DFT results

(101) surface of α-cristobalite SiO2 with 4.9 Q³ silanols/nm², band of the Hf-O stretch of OH bonded to Hf (mixed with the motion of the slab's own bonds; the highest in wavenumber of 3 such; one mode per cell) at the reacting site before the step Hf-O-H* + SiH(NMe2)3 → Hf-O-SiH(NMe2)2* + HNMe2 (earlier: HfCl4 binds at O-H and loses Cl as HCl, then H2O replaces the grafted group's Cl with OH, releasing HCl (three times)), 1.6 nm² per periodic cell | PBEsol (remark: such values missed their lab check in r2SCAN+rVV10; less sure, as it couples to atoms that were held) | harmonic wavenumber: 698 1/cm
(0001) surface of β-Si3N4 bearing 6.0 NH2 and 6.0 NH per square nanometer, band of the scissor of NH2 bonded to Si (one mode per cell) at the reacting site before the step N-H* + B2H6 → N-B2H5* + H2, 1.5 nm² per periodic cell | PBEsol (remark: such values missed their lab check in r2SCAN+rVV10) | harmonic wavenumber: 1442 1/cm